DFT results

[r2SCAN meta-GGA] ZnSnN₂ (zinc tin nitride) (space group Pmc2₁, No. 26): formation energy = -0.1 eV/atom